Sc₂Ru₁₂P₇ [P-6], r2SCAN structure
functional: r²SCAN+SOC
ρλ along the a axis at constant λ: 53.8 ×10⁻¹⁶ Ω m²
c-axis ρ₀λ figure of merit in the constant-mean-free-path approximation: 14.0 ×10⁻¹⁶ Ω m²
constant-mean-free-path ρλ (harmonic mean over the three principal axes): 27.7 ×10⁻¹⁶ Ω m²

C40 vanadium disilicide [P6₂22], r2SCAN structure
functional: DFT-PBEsol
ρλ along the a axis at constant λ: 17.2 ×10⁻¹⁶ Ω m²
c-axis ρ₀λ figure of merit in the constant-mean-free-path approximation: 15.4 ×10⁻¹⁶ Ω m²
constant-mean-free-path ρλ (harmonic mean over the three principal axes): 16.6 ×10⁻¹⁶ Ω m²

YPd₂Sn [Fm-3m], r2SCAN structure
functional: LAK
remark: the lattice has imaginary phonons at 295 K in one or more functionals
ρ₀ × λ, isotropic constant electron mean free path: 14.4 ×10⁻¹⁶ Ω m²

CaAl₂Si₂ [P-3m1], r2SCAN structure
functional: DFT-PBEsol
ρλ along the a axis at constant λ: 45.6 ×10⁻¹⁶ Ω m²
c-axis ρ₀λ figure of merit in the constant-mean-free-path approximation: 81.9 ×10⁻¹⁶ Ω m²
constant-mean-free-path ρλ (harmonic mean over the three principal axes): 53.5 ×10⁻¹⁶ Ω m²